Computed values

[r2SCAN+rVV10] BxGa1−xN (x = 0.946) (P6_3/mmc, No. 194), random substitutional alloy (remark: The cell didn't keep the structure that is given, since its layers have bonded to each other (one Ga-N contact between them has closed from 3.33 to 2.06 Å), so its values are those of a distorted form): mean bond length dav(B–N) = 1.45 angstrom, mean bond length dav(Ga–N) = 1.79 angstrom